Simulation summary

Within PBEsol, the (10-10) face of Zr2Ni4InGa intermetallic (space group P-3m1) (3.6 Å thick film) is found to have a surface energy of 2.44 J/m2.
A neutral Ge-site vacancy in ordered La3Sn0.5Ge0.5 (space group P4/mmm) (periodic cell with 32 atoms) was studied in r2SCAN+SOC, where its density of states within about 0.4 eV of the Fermi level equals 1.180 states/eV per atom.
Neutral antisite Fe on the Ga sublattice in iron gallium boride (Fe6Ga2B) (space group P31m) (supercell size: 27 atoms, reference: pure elements) was studied in AM05 (remark: doubtful: it includes the strain energy of another functional's geometry), where its formation energy equals 1.39 eV.
Within RS-DDH, the neutral Cl self-interstitial in Cs2IrOCl5 (space group Cmcm) (periodic cell with 36 atoms) is found to have a calculated gap between filled and empty levels of 2.958 eV, a net spin moment of the cell of 7 μB and a largest spin moment on one atom of 0.863 μB.
SnGe2SiSe8 (space group P2) was studied in evGW@r2SCAN, where its calculated widest gap near the Fermi level equals 3.139 eV and its calculated gap between filled and empty levels equals 3.139 eV.
Within HSE03, a 2D form of HfZr2Se2Te4 (space group Cm) (1L) is found to have a calculated band gap of 0.15 eV.
Within HISS, tungsten vanadium rhenium sulfide (W2VReS8) (space group Imm2) is found to have a calculated widest gap near the Fermi level of 1.022 eV and a calculated gap between filled and empty levels of 1.022 eV.
Neutral interstitial C in calcium platinum nickel germanide (Ca2Pt4NiGe3) (space group P-4m2) (periodic cell with 30 atoms) was studied in r2SCAN, where its largest shift of a host atom equals 0.359 Å.
Neutral antisite La on the Pd sublattice (site 1 of 3) in La2Pd4Zn3In intermetallic (space group P-4m2) (periodic cell with 30 atoms) was studied in vdW-DF, where its density of states within about 0.4 eV of the Fermi level equals 0.651 states/eV per atom.
Within r2SCAN, Pb5SSe3Te (space group I4mm) is found to have a volume of 30.4 Å³/atom.
Within PBEsol, VPd5 intermetallic (space group Cmmm) is found to have a volume of 14.2 Å³/atom.
cobalt vanadium sulfide (CoVS3) (space group P21/m) was studied in PBEsol, where its volume equals 14.3 Å³/atom.